With DFT (PBEsol), we obtain for the (100) surface plane of Co1 O4 V1 in #12 (11.0 Å slab) a calculated smallest direct gap of 0.298 eV.